{"compound": "Cr3(P2O7)2", "space_group": "P-1", "method": "r2SCAN+U", "remark": "the magnetic order is undecided", "site magnetic moment (max.) [μ_B]": 3.05, "magnetization [T]": 0.10, "E(lowest non-FM order) − E(FM) [meV per magnetic atom]": -2}
{"compound": "AgZn3", "space_group": "Pmm2", "method": "G0W0@r2SCAN", "G0W0 electron lifetime at 2 eV [fs]": 20.8, "λ_IMFP of electrons at an energy of 2 eV (G0W0) [nm]": 25.5, "λ_IMFP of electrons at an energy of 5 eV (G0W0) [nm]": 5.6, "τh at 2 eV (G₀W₀) [fs]": 13.5, "hot-hole inelastic mean free path λh at 2 eV from one-shot GW [nm]": 16.8}
{"compound": "Ni3Ga5Ge", "space_group": "P3m1", "method": "r²SCAN", "density ρ [g/cm3]": 7.43, "energy relative to competing phases [meV per atom]": 52, "cohesive energy [eV per atom]": 3.87, "electronic density of states at the Fermi level N(EF) [per eV per atom]": 0.36}
{"compound": "Zr4Mo3Re5", "space_group": "P-6m2", "method": "r²SCAN", "cell volume per atom [A^3/atom]": 17.7}
{"compound": "vanadium oxide VO", "space_group": "Pmmn", "system": "(100)-oriented surface", "method": "r2SCAN+U", "surface formation energy [J/m^2]": 2.03}
{"compound": "In2SeS", "space_group": "R3m", "method": "Meep, on r2SCAN+rVV10 with the gap of HSE06", "extinction ratio of the wire grid at 248 nm [dB]": 41.5, "WGP transmission T (λ = 248 nm) [%]": 40}
{"compound": "DyBi2O4I", "space_group": "P4/mmm", "method": "r²SCAN", "density ρ [g/cm3]": 8.65, "energy relative to competing phases [meV per atom]": -57}
{"compound": "sodium barium oxide Na2BaO", "space_group": "P4/nmm", "method": "r²SCAN", "density ρ [g/cm3]": 2.83, "energy relative to competing phases [meV per atom]": 61, "cohesive energy [eV per atom]": 3.08, "electronic density of states at the Fermi level N(EF) [per eV per atom]": 0.25}
{"compound": "actinium titanium oxide AcTiO3", "space_group": "Pnma", "method": "r²SCAN", "density ρ [g/cm3]": 8.30, "energy relative to competing phases [meV per atom]": -28, "cohesive energy [eV per atom]": 6.84}
{"compound": "manganese palladium platinum oxide MnPdPt2O6", "space_group": "Cmmm", "method": "r2SCAN+U", "site magnetic moment (max.) [μ_B]": 4.28, "magnetization [T]": 0.00, "E(lowest non-FM order) − E(FM) [meV per magnetic atom]": -14}
{"compound": "AuZn2 intermetallic", "space_group": "I4/mmm", "method": "a learned potential, on a structure that the potential relaxed and DFT didn't", "volume after relaxation with a machine-learning interatomic potential instead of DFT [A^3/atom]": 15.07, "energy of formation ΔEf from a machine-learned interatomic potential at the geometry optimized with that potential rather than DFT [eV per atom]": -0.206, "ML-potential decomposition energy (negative if stable, structure relaxed by the potential and not by DFT) [meV per atom]": 28}
{"compound": "spinel MgGa2O4", "space_group": "Fd-3m", "method": "r²SCAN", "calculated direct gap Eg^dir [eV]": 4.11}
{"compound": "Mn5Si3-type Zr5Si3", "space_group": "P63/mcm", "method": "r²SCAN", "enthalpy of formation [eV per atom]": -0.87, "measured": "formation enthalpy = -138 kcal/mol, or -0.748 eV/atom (298 K)"}
{"compound": "Mn2SiO4", "space_group": "Fd-3m", "system": "temperature: 300", "method": "Boltzmann equation in r2SCAN+U", "average frequency-normalised phonon broadening at 300 K from r2SCAN+U Boltzmann transport calculations [%]": 2.28, "off-diagonal share of the phonon thermal conductivity at 300 K in an r2SCAN+U BTE calculation [%]": 7.39}
{"compound": "Zr10Rh9CuSn2Bi8", "space_group": "P-4", "system": "temperature: 900, bands: hse06, carriers: electrons, doping: 19", "method": "AMSET without the carriers' screening of phonons (r2SCAN's bands fitted to HSE06's, with spin-orbit coupling)", "S (AMSET, ne = 10¹⁹ cm⁻³, T = 900 K) [uV/K]": -481, "n-type PF_max at 900 K calculated with AMSET [μW/(cm K²)]": 16.8, "peak n-type thermoelectric power factor S²σ at 900 K along the most favorable axis, from AMSET [μW/(cm K²)]": 36.6, "thermoelectric power factor (PF) anisotropy ratio, best/worst axis, with electron doping optimised for the best axis (AMSET, T = 900 K)": 5.2, "peak n-type ZT at 900 K with an assumed lattice thermal conductivity": 1.00}
{"compound": "Zn11Se10", "space_group": "P-4m2", "method": "r2SCAN+rVV10", "magnetic moment per atom [μB/atom]": 0.00}
{"compound": "CaB2C2", "space_group": "I4/mcm", "system": "temperature: 300", "method": "r²SCAN", "c-axis phonon thermal conductivity κph at T = 300 K (Boltzmann transport equation, r²SCAN meta-GGA) [W/m·K]": 15.68, "r2SCAN gain in phonon thermal conductivity at 300 K with all elements monoisotopic [%]": 11.4}
{"compound": "ScZr2TaO8", "space_group": "P-1", "system": "(21-1) surface", "method": "r²SCAN", "ionization potential (IP) [eV]": 7.11}
{"compound": "(NO2)(SO3F)", "space_group": "R3m", "method": "rev-vdW-DF2", "enthalpy of formation [eV per atom]": -0.85}
{"compound": "Tl5VO5", "space_group": "I-4", "method": "HSE", "calculated direct gap Eg^dir [eV]": 2.62}
{"compound": "barium scandium antimonide BaScSb2", "space_group": "P21/c", "method": "optB86b-vdW", "magnetic moment per atom [μB/atom]": 0.00}
{"compound": "ScAsSe2S", "space_group": "Pnma", "method": "r2SCAN+rVV10", "density ρ [g/cm3]": 4.27, "energy relative to competing phases [meV per atom]": 42, "cohesive energy [eV per atom]": 4.23}
{"compound": "AgCuMgGeTe4", "space_group": "I-4", "method": "HSE", "calculated direct gap Eg^dir [eV]": 1.12}
{"compound": "BSCl", "space_group": "P63mc", "method": "HSE06+D3", "cell volume per atom [A^3/atom]": 16.3}